| Crystal | Functional | Remark | Common logarithm of an upper bound on the high-pressure-limit rate constant in s⁻¹ at 200 °C | Common logarithm of an upper bound on the high-pressure-limit rate constant in s⁻¹ at 300 °C | Common logarithm of an upper bound on the high-pressure-limit rate constant in s⁻¹ at 400 °C |
|---|---|---|---|---|---|
| gas-phase reaction LaCp2(iBu) → LaCp2 + iBu | a collision-limit estimate on PBE0-D3(BJ) | not checked against measurements | -7.2 | -2.4 | 1.1 |
| gas-phase reaction Cr(PF3)5 → Cr(PF3)4 + PF3 | a collision-limit estimate on r²SCAN-D4//PBE0-D3(BJ) | not checked against measurements | -0.8 | 2.7 | 5.2 |